Ag2HgSnSe3Te (Cm) was studied in MACE-MPA-0+D3(BJ) (machine-learned potential), where its B0 equals 37 GPa.

Within LDA, TiPdPb (No. 216) is found to have a B0 of 133 GPa.

Co₂Pt₂Ni₇ (No. 12) was studied in EAM (force field), where its B0 equals 192 GPa.

GaVO₄ (gallium vanadate) (No. 88) was studied in PBEsol, where its B0 equals 48 GPa.

Within r²SCAN, rosiaite-type nickel antimonate (No. 162) is found to have a B0 of 151 GPa.

Ba6SiGeO2 (P4/mmm) was studied in PBEsol, where its B0 equals 43 GPa.

In₃Al₃P₄As₂ (No. 156) was studied in GFN1-xTB (tight binding), where its B0 equals 66 GPa.

FeIr₄Si₂ (No. 166) was studied in PET-OMat-S (machine-learned potential), where its B0 equals 234 GPa.

SnSi₄O₉ (No. 5) was studied in r²SCAN, where its B0 equals 130 GPa.

H₂FeO₂ (No. 164) was studied in rev-vdW-DF2, where its B0 equals 58 GPa.

Within PET-MAD-S 1.6 (machine-learned potential), Cd₂Zn₅S₄Se₃ (No. 160) is found to have a B0 of 63 GPa.

HfTaNbWSi₂ (No. 38) was studied in PET-MAD-S 1.6 (machine-learned potential), where its B0 equals 181 GPa.

VMn₂Sn (No. 123) was studied in SevenNet-0 (machine-learned potential), where its B0 equals 119 GPa.

Cu₅Ge (No. 155) was studied in MACE-MPA-0 (machine-learned potential), where its B0 equals 126 GPa.

Ta₈Nb₂VMo (No. 139) was studied in SevenNet-0 (machine-learned potential), where its B0 equals 207 GPa.

Within PBEsol, TiV₅ (No. 65) is found to have a B0 of 176 GPa.